crystal & space group & system & method & enthalpy of formation [eV per atom] \\
\hline
Pb2FeO3Cl & P2/m & - & PBE+U & -1.45 \\
RbAuBr3Cl & P21 & - & r2SCAN+rVV10 & -0.94 \\
V4C2N & Pnma & - & r2SCAN meta-GGA & -0.75 \\
MgZrAu2 & Fm-3m & - & DFT (PBE) & -0.62 \\
Mn(OH)F & Pmn21 & - & r2SCAN+U & -2.06 \\
Tl-1201 (TlSr2CuO5) & P4/mmm & - & r2SCAN meta-GGA & -1.80 \\
CuSbOS & Pmn21 & - & HSE06 hybrid DFT & -0.62 \\
(HClO)(IClO) & P21 & - & r2SCAN+D4 & -0.12 \\
CuMn2F6 & P2/c & - & r2SCAN+U & -2.55 \\
Ni3TeO6-type Mn2ScSbO6 & - & - & r2SCAN+rVV10 & -2.37 \\
Tl3ZnBr5 & Pnma & no spin & r2SCAN+rVV10 & -0.98 \\
Li2Mg & I4/mmm & - & r2SCAN meta-GGA & -0.03 \\
WMn2B4 & Immm & - & r2SCAN meta-GGA & -0.39 \\
Na2SrSn4 & C2/c & - & DFT (PBE) & -0.36 \\
Ta2Nb3B6 & Cmmm & - & DFT (PBE) & -0.81 \\
CsYGeS4 & P212121 & - & r2SCAN+rVV10 & -1.51 \\